w-Al0.67Sc0.33N:B with B at 8.33% of cation sites, (0001) film, biaxial strain ε = 0%, one quasi-random cation arrangement in an Al28Sc16B4N48 cell
functional: DFT-r2SCAN
remark: not checked against measurements
clamped static relative permittivity perpendicular to the c axis: 10.13
clamped static relative permittivity along the c axis: 16.50

amorphous SiO2 capacitor with TiN(001) electrodes and 1.7 excess O atoms per nm², added O atom (bonded to 1 Si at 1.71 Å and 1 Ti at 1.78 Å with an angle of 110°; 2.0 Å into the amorphous SiO2 from the electrode's outer plane) at interstitial O (2.0 Å into the amorphous SiO2 from the electrode's outer plane) in a stack
functional: DFT-r2SCAN
remark: one small model of the interface
O Bader charge (ground state): -1.28 e
number of electrons gained by the core-ionized atom in bands within ~1 eV of EF: -0.01

loss of one H atom from adsorbed CH2CH to the Ir(211) surface, leaving C2H2* and H*
functional: harmonic transition-state theory on rev-vdW-DF2
remark: this method missed its lab check on barriers
log10 k_fwd (s⁻¹) at 200 °C: 7.6
log10 k_fwd (s⁻¹) at 300 °C: 8.5
log10 k_fwd (s⁻¹) at 400 °C: 9.1
lg(k_rev/s⁻¹) at 300 °C, site-normalised, unit coverages: 4.2

the second transition state in the aqueous cleavage of the Si-O bond of Si(OSiH3)2(OH)-OH (a cluster model of SiO2) by HF with H3O⁺, 3 further explicit waters, etchant at 1 mol/L, its parts already together, associative path; at this point: H transfer
functional: B3LYP-D4/C-PCM
length of the Si–O bond to the leaving group: 1.662 Å
absolute value of the imaginary frequency: 518 cm⁻¹

Al on Si's site in a stack of amorphous SiO2 between Mo(110) electrodes with 1.8 more O per nm², 6.6 Å from the electrode's outer plane at interface 1, in the amorphous SiO2, at a site bonded to 4 O, 8.9×10¹³ per cm²
functional: DFT-r2SCAN
remark: one site in one model; includes a wider rearrangement of the stack; a lone defect's would differ; not checked against measurements
formation energy at the electrode's Fermi level (against fcc Al and Si): -0.57 eV

TiCl3 + Cl⁻ channel of DEA to gaseous TiCl4
functional: ωB97M-V//ωB97X-D3(BJ)
remark: not checked against measurements; unsure, as CCSD(T) disagrees
thermochemical threshold Eth(0 K): 0.03 eV

amorphous SiO2 with 4.1 F per nm², reaction F* + SiMe3(NMe2) → NMe2* + SiMe3F (SiMe3(NMe2) = (dimethylamino)trimethylsilane), 1.45 nm² cell
functional: rev-vdW-DF2//r2SCAN+rVV10
remark: r2SCAN+rVV10 missed its lab check on barriers; one patch of a glass that a learned potential made; the slab has a lower form
barrier height measured from the adsorbed state: 1.13 eV
apparent activation energy relative to the separated reactants: 0.55 eV

oxygen interstitial (O_i) in a-In-Ga-Zn-O with In:Ga:Zn = 10:1:1, q = -1, d(O–In) = 2.15, 2.29, 2.60 Å
functional: DFT-r2SCAN
remark: a learned potential made the glass
net charge on that O (Bader partitioning): -0.85 e

gas-phase reaction Fe(iPr-fmd)2 → Fe(iPr-fmd) + iPr-fmd, iPr-fmd: N,N'-diisopropylformamidinato
functional: ωB97M(2)//PBE0-D3(BJ)
remark: not checked against measurements; a ground state's spin is unsure
bond dissociation enthalpy at 298 K: 430.6 kJ mol⁻¹

Ge-H bond oxidation by H2O2 in water (SiGe cluster model Ge(SiH3)(OH)2-H), 3 extra explicit waters, c(etchant) = 1 mol/L, oxidation in one step
functional: r2SCAN-D4/SMD//B3LYP-D4
remark: this method missed its lab check
Gibbs energy change ΔG for forming the prereaction complex from the separated reactants at 25 °C: 10.8 kJ mol⁻¹
GTS − ΣG(isolated reactants) (25 °C, Ge-O and H-O formed, Ge-H and O-O cleaved, 4 H transferred): 79.3 kJ mol⁻¹
ΔG(separated reactants → product complex) at 25 °C: -369.1 kJ mol⁻¹

bare W(110) surface, reaction [C5H14NSi]* + SiH2I2 → I* + [C5H14NSi]SiH2I* at a full inhibitor layer of (dimethylamino)trimethylsilane (bound by SiMe3(NMe2) → SiC5H14N* + ½ H2; 2.0 per nm²), cell footprint 1.48 nm², gas pressure set to 10 Pa
functional: transition-state theory on rev-vdW-DF2//r2SCAN+rVV10
remark: not checked against measurements; a product has no bond to the surface, and might desorb; other bonds change too; with estimated vibrations
log10 of the site-normalised net rate (s⁻¹) at 250 °C, parallel reactions not considered: -3.8
log10 of the site-normalised net rate (s⁻¹) at 400 °C, parallel reactions not considered: -3.0
log10 of the site-normalised net rate (s⁻¹) at 550 °C, parallel reactions not considered: -2.6

CH3CH2CHC(ads) → CH3CHCHC(ads) + H(ads) on Al-terminated Al3Ti(110)
functional: harmonic transition-state theory on r2SCAN+rVV10//rev-vdW-DF2
remark: the same calculation in rev-vdW-DF2 missed its lab check on barriers
log10 k_fwd (s⁻¹) at 200 °C: 1.1
log10 k_fwd (s⁻¹) at 300 °C: 3.3
log10 k_fwd (s⁻¹) at 400 °C: 4.8
lg(k_rev/s⁻¹) at 300 °C, site-normalised, unit coverages: 5.1